Calculated properties

tetragonal Ag2BiGaSe4 (space group #82) by MACE-MPA-0 (machine-learned potential) => lowest optical phonon at the zone centre (negative if imaginary) 14.39 cm⁻¹
Ca2Ga3Al (space group Cm) by DFT (r2SCAN) => lowest optical phonon at the zone centre (negative if imaginary) 103.9 cm⁻¹
monoclinic CsK2InCl4 (space group #10) by PET-OMAD-S (machine-learned potential) => lowest optical phonon at the zone centre (negative if imaginary) 10.69 cm⁻¹
YTlSe2 (space group P63/mmc), -2% biaxial strain in the (0001) plane by DFT-PBEsol => lowest optical phonon at the zone centre (negative if imaginary) 36.50 cm⁻¹, mean electronic relative permittivity 8.952, long-wavelength refractive index (mean over directions) 2.992, birefringence (extraordinary less ordinary index) 0.208
tetragonal Cs2MnCl4Br2 (space group #139) by DFT (r2SCAN) => lowest optical phonon at the zone centre (negative if imaginary) 45.38 cm⁻¹
rhombohedral CdZn4S5 (space group #160), +5.4% shear deformation between [0001] and [11-20] by DFT-PBEsol => lowest optical phonon at the zone centre (negative if imaginary) 37.88 cm⁻¹
TaWSe2Te2 (space group P3m1) by rev-vdW-DF2 => lowest optical phonon at the zone centre (negative if imaginary) 18.08 cm⁻¹
cubic TiIrCoIn (space group #216) by DFT-PBEsol => lowest optical phonon at the zone centre (negative if imaginary) 160.8 cm⁻¹
VCrNi8 (space group P4/m), -1.2% biaxial strain in the (001) plane by DFT-PBEsol => lowest optical phonon at the zone centre (negative if imaginary) 173.9 cm⁻¹
rhombohedral LaFe2Si (space group #166) by hybrid DFT (HSE06) (remark: doubtful) => lowest optical phonon at the zone centre (negative if imaginary) 54.08 cm⁻¹
half-Heusler MgPtSn by DFT (LDA) => lowest optical phonon at the zone centre (negative if imaginary) 147.9 cm⁻¹
tetragonal RbMg4P2As (space group #123) by DFT (r2SCAN) => lowest optical phonon at the zone centre (negative if imaginary) 34.68 cm⁻¹
cubic CaLiScIn (space group #216) by PET-OMAD-S (machine-learned potential) => lowest optical phonon at the zone centre (negative if imaginary) 125.3 cm⁻¹
trigonal TiMnTe4 (space group #164) by r2SCAN+rVV10 => lowest optical phonon at the zone centre (negative if imaginary) 21.96 cm⁻¹
rhombohedral CoNi2Al (space group #166) by DFT (r2SCAN) => lowest optical phonon at the zone centre (negative if imaginary) 94.41 cm⁻¹
tetragonal MnPt8 (space group #139), +2.25% shear deformation between [100] and [001] by DFT (r2SCAN) => lowest optical phonon at the zone centre (negative if imaginary) 93.07 cm⁻¹
Sr2HgO2Cl2 (space group C2/m) by DFT (r2SCAN) => lowest optical phonon at the zone centre (negative if imaginary) 36.34 cm⁻¹, mean electronic relative permittivity 3.322, long-wavelength refractive index (mean over directions) 1.823
monoclinic As2SO6 (space group #15) by DFT-PBEsol => lowest optical phonon at the zone centre (negative if imaginary) 58.57 cm⁻¹, mean electronic relative permittivity 3.595, long-wavelength refractive index (mean over directions) 1.896
rhombohedral In3AlTe6 (space group #146) by DFT-PBEsol => lowest optical phonon at the zone centre (negative if imaginary) 35.91 cm⁻¹
Cu2ZnSnSe4 (space group I-42m) by MACE-MPA-0 (machine-learned potential) => lowest optical phonon at the zone centre (negative if imaginary) 56.91 cm⁻¹
tetragonal RhPt2Pd (space group #123) by DFT-PBEsol => lowest optical phonon at the zone centre (negative if imaginary) 85.99 cm⁻¹
In4GaN5 (space group Immm) by DFT-PBEsol => lowest optical phonon at the zone centre (negative if imaginary) -168.7 cm⁻¹
1T-PdTe2, +1% uniaxial strain parallel to [11-20] by SevenNet-l3i5 (machine-learned potential) => lowest optical phonon at the zone centre (negative if imaginary) 70.85 cm⁻¹
Ba2ZrTiO6 (space group Fm-3m), +0.75% uniaxial strain along [111] by DFT (r2SCAN) => lowest optical phonon at the zone centre (negative if imaginary) 107.3 cm⁻¹, mean electronic relative permittivity 5.130, long-wavelength refractive index (mean over directions) 2.265, birefringence (extraordinary less ordinary index) 0.006
tetragonal Sr3Sc2O6 (space group #139), (001) plane strained biaxially by -1.2% by DFT (r2SCAN) => lowest optical phonon at the zone centre (negative if imaginary) 75.09 cm⁻¹, mean electronic relative permittivity 3.748, long-wavelength refractive index (mean over directions) 1.936, birefringence (extraordinary less ordinary index) -0.013
W3VCN (space group Imm2), -3% biaxial strain in the (010) plane by DFT-PBEsol => lowest optical phonon at the zone centre (negative if imaginary) 123.9 cm⁻¹
NaSbS2 (space group R3m) by PET-OMAD-S (machine-learned potential) => lowest optical phonon at the zone centre (negative if imaginary) 67.91 cm⁻¹
Ag10InSn (space group C2/m), +3% biaxial strain in the (001) plane, other dimensions held by PET-OMat-S (machine-learned potential) => lowest optical phonon at the zone centre (negative if imaginary) 41.74 cm⁻¹
MgHg4S3Te2 (space group R3m) by MACE-MPA-0 (machine-learned potential) => lowest optical phonon at the zone centre (negative if imaginary) 17.50 cm⁻¹
delafossite CuAlO2 (space group #166) by BEEF-vdW => lowest optical phonon at the zone centre (negative if imaginary) 149.9 cm⁻¹
HfRuRhGa (space group F-43m), +1.5% biaxial strain in the (001) plane by hybrid DFT (HSE06) => lowest optical phonon at the zone centre (negative if imaginary) 167.0 cm⁻¹
rhombohedral Mg2Sn3S5 (space group #166) by DFT-PBEsol => lowest optical phonon at the zone centre (negative if imaginary) 48.35 cm⁻¹